Crystal	Symmetry	System	Functional	Remark	Resistivity times mean free path, ρλ (along c) [10⁻¹⁶ Ω m²]
rhombohedral Mo₃NbTa₂	R-3m, #166	-	r²SCAN	-	13.09
tetragonal Cu₂NbTi	P4/mmm, #123	on the lattice of TiNbZn2	GGA-PBEsol	doubtful	11.05
tetragonal Cu₂Pt₃W	P4/mmm, #123	-	r²SCAN	-	14.48
tetragonal Mo₅Y	P4/mmm, #123	on the lattice of ScMo5	r²SCAN	-	16.03
Cu2Ga2Ge	P-3m1	-	r²SCAN	-	9.114
tetragonal AlGeTa₄	I422, #97	-	r²SCAN	-	8.891
rhombohedral LaPSeY	R3m, #160	-	GGA-PBEsol	doubtful	21.54
tetragonal AlCa₄Zn	P4/mmm, #123	-	GGA-PBEsol	-	14.71
EuGe2-type BaSi₂	-	at 2 GPa	GGA-PBEsol	-	24.68
Rh2CuAl3	P-3m1	-	GGA-PBEsol	-	8.532
Ag2Zn3Al	R-3m	-	GGA-PBEsol	-	8.509
tetragonal AgLaSb	I4₁md, #109	-	GGA-PBEsol	-	38.86